crystal	case	theory	remark	shortest bond from adsorbate S to surface Ta [Å]
MeSH adsorbed on bare θ-TaN(0001), ending in Ta	coverage 1.12 per nm², intact	rev-vdW-DF2	the surface is metastable, as it has a lower form; at best metastable, as a reacted form is lower in r2SCAN+rVV10	2.47